Simulation summary

hydrogenated a-Si containing 10 atomic percent hydrogen (represented by H12Si108), reaction Si-H + HCl → Si-Cl + H2 of one molecule with one Si-H bond, at one 1.49 Å bond picked for a low transition state, with the attacked Si bonded to H at 1.49, Si at 2.34, Si at 2.36 and Si at 2.37 Å, and the leaving H to 1 Si, with the molecule beside it, before it reacts; r2SCAN+rVV10 (remark: a learned potential made the glass); Si···H separation of the attacked centre and the leaving atom 1.50 angstrom; distance between the attacked Si and the Cl of the molecule 4.85 angstrom; distance of the transferred hydrogen atom from the molecule's chlorine atom 1.30 angstrom; distance d between the departing hydrogen and the hydrogen being transferred 2.95 angstrom